{"formula": "cubic MgZn7Se8", "sg": "F-43m, no. 216", "case": "chlorine interstitial defect (Cl(i)), chemically ordered alloy", "xc": "DD-RSH-CAM", "distance between Cl and its nearest neighbor Zn in the +1 charge state [Å]": 2.39, "distance between Cl and its nearest neighbor Mg in the -1 charge state [Å]": 2.36}